Mg2Y3Ag (space group P4/mmm, #123), neutral Mg antisite on the Y site (14-fold site), 24 atoms/cell; r²SCAN; mean outward shift of the defect site's first shell of neighbours: -0.046 Å; largest shift of a host atom: 0.155 Å
YSc4AlN6 (space group Cm), neutral N vacancy (next to 2 Al and 4 Sc), 24-atom cell; r²SCAN; mean outward shift of the defect site's first shell of neighbours: 0.079 Å; largest shift of a host atom: 0.130 Å
MnAu12Ag3 (space group P4/mmm, #123), neutral Au vacancy (site 2 of 5), 32 atoms/cell; r²SCAN; mean outward shift of the defect site's first shell of neighbours: -0.032 Å; largest shift of a host atom: 0.051 Å
ScHfPd6 (space group P6_3/mmc, #194), neutral Hf vacancy, 32 atoms/cell; r²SCAN; mean outward shift of the defect site's first shell of neighbours: -0.024 Å; largest shift of a host atom: 0.125 Å
Pd12Sn3Bi (space group P4/mmm), neutral Bi-on-Sn antisite (site 1 of 2), 32-atom cell; r²SCAN; mean outward shift of the defect site's first shell of neighbours: 0.032 Å; largest shift of a host atom: 0.062 Å
ScZnIn2 (space group Cmcm, #63), neutral Zn vacancy, 32 atoms/cell; r²SCAN; mean outward shift of the defect site's first shell of neighbours: -0.021 Å; largest shift of a host atom: 0.080 Å
CoAu3Al6 (space group P3m1, #156), neutral Co antisite on the Au site (next to 7 Al), 40 atoms/cell; r²SCAN; mean outward shift of the defect site's first shell of neighbours: -0.178 Å; largest shift of a host atom: 0.209 Å
Cs2MgI4 (space group I4/mmm, #139), neutral I vacancy (next to 2 Mg), 35 atoms/cell; r²SCAN; mean outward shift of the defect site's first shell of neighbours: 0.163 Å; largest shift of a host atom: 0.329 Å
Hf2CoAl8 (space group P4/mmm), neutral Al vacancy (site 1 of 3), 33-atom cell; r²SCAN; mean outward shift of the defect site's first shell of neighbours: -0.019 Å; largest shift of a host atom: 0.056 Å
TiPtS4 (space group P-3m1, #164), neutral S antisite on the Pt site, 36 atoms/cell; r2SCAN+D3(BJ); mean outward shift of the defect site's first shell of neighbours: 0.043 Å; largest shift of a host atom: 0.058 Å
HfAgZn14 (space group Amm2, #38), neutral Zn vacancy (next to 1 Ag, 1 Hf and 12 Zn), 32 atoms/cell; r²SCAN; mean outward shift of the defect site's first shell of neighbours: -0.046 Å; largest shift of a host atom: 0.221 Å
CoPtNi2 (space group P4/mmm, #123), neutral Pt vacancy, 32 atoms/cell; r²SCAN; mean outward shift of the defect site's first shell of neighbours: -0.049 Å; largest shift of a host atom: 0.060 Å